Computed values

| crystal | space group | system | functional | cubic-to-harmonic force ratio in percent at classical thermal displacements | percent of heat-carrying phonon scattering due to four-phonon processes | percentage of lattice thermal conductivity from wave-like tunnelling |
|---|---|---|---|---|---|---|
| Ni2CrTi3(PO4)6 | R3 | 300 K | r2SCAN+U | 14 | 16 | 22 |
| Mg2GaSbN4 | Pmn21 | 300 K | r²SCAN | 15 | 3 | 0.00 |
| CdInAsS | R3m | 300 K | r2SCAN+rVV10 | 20 | 29 | 0.00 |
| M-erbium tantalate | - | 300 K | r²SCAN | 14 | 5 | 7 |
| Sr6Cr9O2S22 | R-3 | 600 K | r²SCAN | 27 | 19 | 50 |
| La2FeGeO6 | P-1 | at 300 K | r2SCAN+U | 14 | 13 | 17 |
| Zn4Se3S | P-43m | 300 K | r²SCAN | 20 | 14 | 2 |
| MgVSi2O6 | C2/c | 600 K | r2SCAN+U | 18 | 15 | 19 |